DFT results

## beta-Si$_{3}$N$_{4}$ [P6$_{3}$/m, #176], N$_{Si}$ center, total magnetization (μB): 0 for q = -3, 1 for q = -4, metastable minimum for q = -3
DFT-r2SCAN results
remark: one charge is never the lowest (negative U); the same atoms are lower as another defect; an unsure charge correction
mass-weighted displacement ΔQ between the charge states (-3/-4): 3.79 amu^½ Å
largest displacement of an atom between the charge states (-3/-4): 0.66 Å